Task: estimate the DD-r²SCAN result for the (S(O)–V(O)) defect complex in monoclinic gallium oxide (O sites: CN = 3 to Ga, d_avg = 1.91 Å, and CN = 3 to Ga, d_avg = 1.91 Å, M = 0 μB (q = +2), 1 μB (q = +1), metastable at q = +2) (remark: one charge is never the lowest (negative U); such values missed their lab check).
Answer: vertical photoionization energy for electron emission from charge state +1 3.10 eV

Task: estimate the HSE06 result for the (Lu(Hf)–Lu(Hf)) defect complex in baddeleyite-type hafnium oxide (spin magnetic moments of 1 and 0 μB in charge states -1 and -2, respectively, metastable in charge state -1) (remark: one charge is never the lowest (negative U); the pair isn't bound at some charges; the host also self-traps holes; such energies were too low in their lab check).
Answer: vertical photoionization energy for hole emission from charge state -1 1.94 eV

Task: estimate the DD-r²SCAN result for Al on Ti's site in anatase TiO2 (I41/amd) (net spin 1 μB at charge 0 and 0 μB at charge -1) (remark: the same atoms are lower as another defect; the host also self-traps holes; such values missed their lab check).
Answer: vertical photoionization energy for hole emission from charge state 0 2.57 eV

Task: estimate the DD-r²SCAN result for the (Sc(Hf)–H(i)) defect complex in HZO (Pc, No. 7) (overall spin moment 1 μB when the defect charge is -1, 0 μB when it is -2) (remark: one charge is never the lowest (negative U); a lower electronic state was found; such values missed their lab check).
Answer: vertical photoionization energy for electron emission from charge state -2 5.22 eV